Computed values

Al2SeS (space group P-6m2), on the lattice of Ga2SeS / PBE+D3(BJ) / lowest optical phonon frequency at Γ (imaginary shown as negative) 30.88 cm-1 / average ε∞ 6.519
AgCuNiSn (space group F-43m) / PET-OMat-S (machine-learned potential) / lowest optical phonon frequency at Γ (imaginary shown as negative) 111.0 cm-1
Pb2PTaO6 (space group Amm2) / DFT-PBEsol / lowest optical phonon frequency at Γ (imaginary shown as negative) -184.9 cm-1
GaTa (space group Cmmm) / DFT-PBE / lowest optical phonon frequency at Γ (imaginary shown as negative) 39.73 cm-1
tetragonal strontium titanate (space group I4/mcm), -2% biaxial strain in the (001) plane / rigid-ion Morse (force field) (remark: doubtful) / lowest optical phonon frequency at Γ (imaginary shown as negative) 173.3 cm-1
Mg2ZnO3 (space group P-3m1), -3% uniaxial strain along [0001] / rigid-ion Morse (force field) / lowest optical phonon frequency at Γ (imaginary shown as negative) 167.9 cm-1
InB3P4 (space group P-43m) / DFT-PBEsol / lowest optical phonon frequency at Γ (imaginary shown as negative) 126.3 cm-1
Ge5Si (space group Imm2) / DFT (r2SCAN) / lowest optical phonon frequency at Γ (imaginary shown as negative) 78.05 cm-1
platinum diselenide (PtSe2), 2D sheet, +1% uniaxial strain in its plane, at right angles to a shortest lattice vector / PET-OMAD-S (machine-learned potential) / lowest optical phonon frequency at Γ (imaginary shown as negative) 177.3 cm-1
La5AlO9 (space group R3) / SevenNet-l3i5+D3(BJ) (machine-learned potential) / lowest optical phonon frequency at Γ (imaginary shown as negative) 41.68 cm-1
wurtzite beryllium oxide (space group P63mc), +3% uniaxial strain along [11-20] / DFT-PBEsol / lowest optical phonon frequency at Γ (imaginary shown as negative) 321.1 cm-1 / average ε∞ 3.131; vs experiment: unstrained BeO (P63mc): electronic permittivity = 3 (optical dielectric constant)
Si3As4 (space group P31c) / PET-MAD-S 1.6+D3(BJ) (machine-learned potential) / lowest optical phonon frequency at Γ (imaginary shown as negative) 58.91 cm-1
InAl2Bi3 (space group P3m1) / PET-MAD-S 1.6 (machine-learned potential) / lowest optical phonon frequency at Γ (imaginary shown as negative) 30.25 cm-1
ZrSi5Ge6 (space group C2) / DFT (r2SCAN) / lowest optical phonon frequency at Γ (imaginary shown as negative) 62.15 cm-1
HfNF (space group F-43m) / DFT-PBEsol / lowest optical phonon frequency at Γ (imaginary shown as negative) 249.6 cm-1 / average ε∞ 6.139
tin disulfide (SnS2) (space group I-42d) / SevenNet-l3i5 (machine-learned potential) (remark: doubtful: it relaxed to a cell whose proportions differ from the given one's by over 8%) / lowest optical phonon frequency at Γ (imaginary shown as negative) 70.79 cm-1